{"formula": "spinel Lu2MgSe4", "xc": "r²SCAN", "calculated band gap [eV]": 1.89}